Calculated properties

low-density amorphous InGaZnO4 (5.53 g/cm³), Zn atom (bonded to 4 O; 2.76 Å from the defect) at interstitial H (charge -1; as a hydroxyl; nearest metals Ga at 2.6 Å, Ga at 2.7 Å, Zn at 2.8 Å, In at 2.9 Å and In at 3.0 Å) by r2SCAN (remark: such values missed their lab check; a learned potential made the glass; metals trap two of the electrons, and in HSE06 such forms are almost never as stable as charge +1; includes a lasting rearrangement of the glass) -> C_Q (e²qQ/h) of ⁶⁷Zn -24.8 MHz, EFG asymmetry parameter η 0.51